First-principles data

HISS run on tetragonal Sc3Rh2Pt in P4/mmm (remark: without LO-TO splitting) finished: highest zone-center phonon frequency = 302 cm-1
PBEsol run on orthorhombic KNa4Br5 in Immm (remark: without LO-TO splitting) finished: highest zone-center phonon frequency = 186 cm-1